{"compound": "elementary step HI* → H* + I* over the silicon-terminated (112) facet of tetragonal WSi₂ with oxygen preadsorbed at 14.5 atoms nm⁻²", "system": "slab area 1.24 × 10⁻¹⁴ cm² per cell", "method": "rev-vdW-DF2", "remark": "the layer has a lower arrangement that the search missed; the barrier may be too high, as the path starts above the reactants' lowest state; the surface itself rearranges; the layer rearranges into a higher form than its reference, and a lower one may exist; may include a further rebuilding of the surface", "I–H distance in the transition state, breaking bond [Å]": 1.80, "abs(ν_imag) at the TS, rigid slab [cm⁻¹]": 358, "Bader charge on the adsorbate in the transition state (net) [e]": -0.04, "zero-point energy correction to the forward activation energy [eV]": -0.08}